DFT results

According to RPBE on rescaled r2SCAN geometries, F at a vacancy trap on the Mo sublattice of MoN (space group Pnma) (remark: not checked against measurements) has a log10 of the vacancies per host atom needed to trap half of the F (100 °C) of -28.8, a log10 of the vacancies per host atom needed to trap half of the F (400 °C) of -16.2 and a log10 of the vacancies per host atom needed to trap half of the F (800 °C) of -10.4.

According to PBEsol on rescaled r2SCAN geometries, F at a vacancy trap on the Ti sublattice of TiC (space group Fm$\bar{3}$m) (remark: not checked against measurements; the lone vacancy reconstructs, with host C displaced off the lattice sites) has a log10 of the vacancies per host atom needed to trap half of the F (100 °C) of -47.1, a log10 of the vacancies per host atom needed to trap half of the F (400 °C) of -26.0 and a log10 of the vacancies per host atom needed to trap half of the F (800 °C) of -16.2.